Computed values

At the r²SCAN level, LaNiAs (space group P63/mmc) shows a CIE 1976 lightness of 73, an a* coordinate in CIELAB color space of -1, a CIE 1976 b* coordinate of 6 and a chroma (C*ab) of 6.
At the r2SCAN+rVV10 level, SrIn2As (space group Amm2) shows a CIE 1976 lightness of 77, an a* coordinate in CIELAB color space of 0.00, a CIE 1976 b* coordinate of -3 and a chroma (C*ab) of 3.
According to r²SCAN, La2Au3ZnAl4 (space group P-4m2) has a CIE 1976 lightness of 76, an a* coordinate in CIELAB color space of -3, a CIE 1976 b* coordinate of 0.00 and a chroma (C*ab) of 3.
At the r²SCAN level, SrFe6Ge6 (space group P6/mmm) shows a CIE 1976 lightness of 76, an a* coordinate in CIELAB color space of -1, a CIE 1976 b* coordinate of 0.00 and a chroma (C*ab) of 1.
At the r2SCAN+rVV10 level, Ge2Te3 (space group R-3m) shows a CIE 1976 lightness of 72, an a* coordinate in CIELAB color space of 3, a CIE 1976 b* coordinate of -12 and a chroma (C*ab) of 12.
According to r²SCAN, TbVB4 (space group Pbam) has a CIE 1976 lightness of 74, an a* coordinate in CIELAB color space of 0.00, a CIE 1976 b* coordinate of 1 and a chroma (C*ab) of 1.
At the r2SCAN+rVV10 level, Sr2LaZn2As4 (space group C2/m) shows a CIE 1976 lightness of 67, an a* coordinate in CIELAB color space of -2, a CIE 1976 b* coordinate of -5 and a chroma (C*ab) of 6.
At the r²SCAN level, Cr2AlB6 (space group P6/mmm) shows a CIE 1976 lightness of 77, an a* coordinate in CIELAB color space of -3, a CIE 1976 b* coordinate of 4 and a chroma (C*ab) of 5.
According to r²SCAN, Ba2ScPd4Sn3 (space group P-4m2) has a CIE 1976 lightness of 76, an a* coordinate in CIELAB color space of -8, a CIE 1976 b* coordinate of 9 and a chroma (C*ab) of 12.
At the r²SCAN level, CaNiIr2Al4 (space group R-3m) shows a CIE 1976 lightness of 79, an a* coordinate in CIELAB color space of 0.00, a CIE 1976 b* coordinate of 10 and a chroma (C*ab) of 10.
According to r²SCAN, Ti3TcZn2 (space group P4/mmm) has a CIE 1976 lightness of 78, an a* coordinate in CIELAB color space of -2, a CIE 1976 b* coordinate of 1 and a chroma (C*ab) of 2.
At the r²SCAN level, FePt3 (space group P63/mmc) shows a CIE 1976 lightness of 86, an a* coordinate in CIELAB color space of -1, a CIE 1976 b* coordinate of 3 and a chroma (C*ab) of 3.
At the r²SCAN level, LiZr3In4 (space group P4/mmm) shows a CIE 1976 lightness of 75, an a* coordinate in CIELAB color space of 2, a CIE 1976 b* coordinate of -1 and a chroma (C*ab) of 2.
At the r²SCAN level, Mg2Pd8Te (space group Immm) shows a CIE 1976 lightness of 80, an a* coordinate in CIELAB color space of 0.00, a CIE 1976 b* coordinate of 4 and a chroma (C*ab) of 4.
At the r2SCAN+rVV10 level, CaInBi (space group Cmcm) shows a CIE 1976 lightness of 76, an a* coordinate in CIELAB color space of -3, a CIE 1976 b* coordinate of -5 and a chroma (C*ab) of 6.
According to r²SCAN, Hf6IrSb2 (space group P-62m) has a CIE 1976 lightness of 78, an a* coordinate in CIELAB color space of 1, a CIE 1976 b* coordinate of 3 and a chroma (C*ab) of 3.
At the r²SCAN level, Nb8Ir (space group I4/mmm) shows a CIE 1976 lightness of 84, an a* coordinate in CIELAB color space of 0.00, a CIE 1976 b* coordinate of 6 and a chroma (C*ab) of 6.
At the r²SCAN level, Y3Au4Ge2 (space group C2/m) shows a CIE 1976 lightness of 78, an a* coordinate in CIELAB color space of 0.00, a CIE 1976 b* coordinate of 10 and a chroma (C*ab) of 10.
At the r²SCAN level, BaGaSn (space group P3m1) shows a CIE 1976 lightness of 70, an a* coordinate in CIELAB color space of 11, a CIE 1976 b* coordinate of -1 and a chroma (C*ab) of 11.
According to r²SCAN, Mg3IrZn2 (space group P2/m) has a CIE 1976 lightness of 87, an a* coordinate in CIELAB color space of 0.00, a CIE 1976 b* coordinate of 5 and a chroma (C*ab) of 5.
At the r²SCAN level, CuPdSe (space group C2/m) shows a CIE 1976 lightness of 74, an a* coordinate in CIELAB color space of -1, a CIE 1976 b* coordinate of 7 and a chroma (C*ab) of 7.
At the r²SCAN level, Hf3Se4 (space group C2/m) shows a CIE 1976 lightness of 58, an a* coordinate in CIELAB color space of 11, a CIE 1976 b* coordinate of 3 and a chroma (C*ab) of 11.
At the r²SCAN level, Y6Mg5Au (space group Cmmm) shows a CIE 1976 lightness of 78, an a* coordinate in CIELAB color space of 2, a CIE 1976 b* coordinate of 1 and a chroma (C*ab) of 2.
At the r²SCAN level, CaLaZn10 (space group Pmmm) shows a CIE 1976 lightness of 83, an a* coordinate in CIELAB color space of -2, a CIE 1976 b* coordinate of -3 and a chroma (C*ab) of 3.
According to r2SCAN+rVV10, Y2TeSe (space group P63/mmc) has a CIE 1976 lightness of 75, an a* coordinate in CIELAB color space of -2, a CIE 1976 b* coordinate of 21 and a chroma (C*ab) of 21.
At the r2SCAN+rVV10 level, LaYAs2 (space group R-3m) shows a CIE 1976 lightness of 65, an a* coordinate in CIELAB color space of 3, a CIE 1976 b* coordinate of -1 and a chroma (C*ab) of 3.
At the r²SCAN level, Ca3Cu7Si4 (space group C2/m) shows a CIE 1976 lightness of 78, an a* coordinate in CIELAB color space of -2, a CIE 1976 b* coordinate of 3 and a chroma (C*ab) of 3.
At the r²SCAN level, CaPdAl11 (space group C2/m) shows a CIE 1976 lightness of 91, an a* coordinate in CIELAB color space of 0.00, a CIE 1976 b* coordinate of -1 and a chroma (C*ab) of 1.
At the r²SCAN level, Ti3TcRh2 (space group P4/mmm) shows a CIE 1976 lightness of 79, an a* coordinate in CIELAB color space of -1, a CIE 1976 b* coordinate of 0.00 and a chroma (C*ab) of 1.
At the r²SCAN level, TiFe4Ga (space group F-43m) shows a CIE 1976 lightness of 81, an a* coordinate in CIELAB color space of 2, a CIE 1976 b* coordinate of 3 and a chroma (C*ab) of 4.
At the r²SCAN level, BaMg3Pd2 (space group Cmcm) shows a CIE 1976 lightness of 82, an a* coordinate in CIELAB color space of 3, a CIE 1976 b* coordinate of 8 and a chroma (C*ab) of 9.
According to r²SCAN, Sr3Pd2Pt2Ga4 (space group P-3m1) has a CIE 1976 lightness of 85, an a* coordinate in CIELAB color space of -4, a CIE 1976 b* coordinate of 9 and a chroma (C*ab) of 9.